rev-vdW-DF2 predicts that SiHI2 on Ni/Si-terminated NiSi(111) + 1.3 iPr-amd/nm² precoverage (1.54 nm² cell, iPr-amd: N,N'-diisopropylacetamidinate) has a shortest bond from adsorbate Si to surface Ni of 2.22 Å, a shortest bond from adsorbate Si to surface Si of 2.83 Å, a longest I-Si bond length within the adsorbate of 2.59 Å and a Si-H bond length within the adsorbate of 1.50 Å. rev-vdW-DF2 predicts that adsorbed SiH2CH3 on the Ni-terminated δ-phase Ni2Si(100) slab (lattice parameters b < a < c) with a preadsorbed PF3 coverage of 2.9 nm⁻² (1.05 nm² surface supercell) (remark: the layer rearranges into a higher form than its reference, and a lower one may exist) has a shortest bond from adsorbate Si to surface Ni of 2.26 Å, a shortest bond from adsorbate Si to surface Si of 2.91 Å, a shortest bond from adsorbate H to surface Ni of 1.63 Å, a C-H bond length within the adsorbate of 1.10 Å, a C-Si bond length within the adsorbate of 1.88 Å and a longest Si-H bond length within the adsorbate of 1.67 Å.